Computed values

With HSE06, we obtain for NaYTe$_2$ (R$\bar{3}$m) a calculated band gap E$_g$ of 1.89 eV.
With r2SCAN, we obtain for Al$_4$CO$_4$ (Cm) a ΔH$_f$ of -2.47 eV per atom. In experiments on Al4CO4 (phase not stated), the formation enthalpy is -557.8 kcal/mol (298 K, critically assessed value).
Calculations on LiMgAgZn (F$\bar{4}$3m) with r2SCAN yield a ΔH$_f$ of -0.14 eV per atom.
With r2SCAN, we obtain for Ca$_4$Al$_4$Si$_4$H$_3$ (P3m1) a magnetic moment of 0.06 Bohr magnetons per atom.
With r²SCAN, of the electrons alone, at long wavelengths, we obtain for rhombohedral CaUO$_4$ a RI of 2.373 and a linear birefringence of 0.307.
With HSE06, we obtain for La2PoO2 (I4/mmm) a calculated band gap E$_g$ of 2.31 eV.
Calculations on BeCN$_2$ (Cmc2$_1$) with r2SCAN yield a ΔH$_f$ of -0.60 eV per atom.
Calculations on SbCN$_3$ (R$\bar{3}$c) with HSE06 yield a ΔH$_f$ of 0.42 eV per atom.
With r²SCAN+rVV10, we obtain for BaAl$_2$SeI$_6$ (P1) a bulk modulus of 8 GPa.
With PBEsol, we obtain for Na$_2$S (P6$_3$mc) a density ρ of 1.99 g/cc. Measurements on Na2S (Fm-3m) find a density of 1.86 g/cm³ (printed as specific gravity).
Calculations on Hf$_3$PdN (Cmcm) with r²SCAN+rVV10 yield a cell volume per atom of 16.3 Å³/atom.
With r²SCAN+rVV10, we obtain for SrTa$_2$Cl$_{12}$ (P$\bar{4}$) a density ρ of 3.47 g/cc, an energy above the lowest-energy combination of other phases of 7 meV per atom and a cohesion energy of 4.19 eV per atom.